DFT results

| Crystal | Symmetry | Functional | Calculated band gap [eV] |
|---|---|---|---|
| orthorhombic SrCa$_{4}$Bi$_{2}$O$_{2}$ | Pmm2 | GGA-PBEsol | 0.44 |